Compound	Case	Functional	Remark	¹⁷O QCC (C_Q) [MHz]
InGaZnO4 (amorphous, low density, 5.53 g/cm³)	O atom (bonded to 1 In, 2 Ga and 1 Zn; 3.85 Å from the defect) at an O vacancy (charge +2; the missing O was bonded to 1 In and 2 Ga; nearest metals In at 2.3 Å, Ga at 2.5 Å, Zn at 2.9 Å, Ga at 3.1 Å and Ga at 3.5 Å)	HSE06 on r²SCAN geometries	such values missed their lab check; a learned potential made the glass	2.59